Computed values

Q: What does r2SCAN give for tetragonal Ag3Ga2AlSe6 (space group I-4, no. 82)?
A: The computed energy gap is 1.13 eV.

Q: What does HSE06 give for arsenic on the sulfur site in monoclinic KTaS5 (space group P2_1/c, no. 14) (site 4e at 0.45 0.08 0.05)?
A: The trap level Et − Ev (+1/0) is 0.67 eV, the trap depth Ec − Et (+1/0) is 1.76 eV, the trap level Et − Ev (0/-1) is 1.24 eV and the trap depth Ec − Et (0/-1) is 1.18 eV.

Task: estimate the r2SCAN+rVV10 result for a neutral vacant zinc site in tetragonal Zn2TeSe (space group I-42d, no. 122) (Zn-rich).
Answer: unrelaxed defect formation energy 3.20 eV

Q: What does r2SCAN give for the (101) face of tetragonal LaAg2Si2 (space group I4/mmm, no. 139) (terminated by half a layer of La over Ag)?
A: The Δz of surface La (positive away from the slab center) is -0.30 Å.

Q: What does r2SCAN give for the carbon-vacancy pair (C_{Al}–Va_{O}) in corundum (alumina) (remark: C_Al–v_O can rearrange into a lower defect)?
A: The metastable trap level Et − Ev (+2/+1) is 1.78 eV and the metastable trap level Et − Ev (+1/0) is 3.79 eV.

Q: What does HSE06 give for the (001) surface of LaYS3 (space group P21/m) (ending in La over S, from the bulk band edges)?
A: The valence band maximum below the vacuum level is 5.13 eV.

Q: What does r2SCAN give for the (101) face of melilite-type Pr2Be2GeO7 (terminated by Pr over 2 O, from the bulk band edges) (remark: 4f levels left out)?
A: The E_vac − E_CBM is 1.10 eV.

Q: What does HSE06 give for the (10-12) surface of SrMgCoF6 (space group P-31c) (ending in 2 F over 2 F and MgCo, from the bulk band edges)?
A: The E_vac − E_CBM is 1.96 eV.

Task: estimate the r2SCAN with HSE06 band edges result for interstitial Co in MgO (space group Fm-3m) (in the growth that favours it most) (remark: further charges may be stable).
Answer: midgap formation energy 7.91 eV

Q: What does HSE06 give for Ba on Hf's site next to F on O's site in monoclinic HfO2 (space group P21/c)?
A: The pairing energy (> 0 is attractive) for Ba_{Hf}^-2 + F_{O}^+1 → (Ba_{Hf}-F_{O})^-1 is 1.02 eV and the pairing energy (> 0 is attractive) for Ba_{Hf}^-2 + F_{O}^-1 → (Ba_{Hf}-F_{O})^-3 is 0.98 eV.

Q: What does HSE06 give for indium on the cadmium site in orthorhombic HgCd2S3 (space group Cmc2_1, no. 36)?
A: The trap level Et − Ev (+1/0) is 1.60 eV and the trap depth Ec − Et (+1/0) is 0.01 eV.

Task: estimate the HSE06 result for the (101) face of tetragonal Si2BP (space group I-42d, no. 122) (terminated by Si over P, from the bulk band edges).
Answer: valence band maximum below the vacuum level 5.07 eV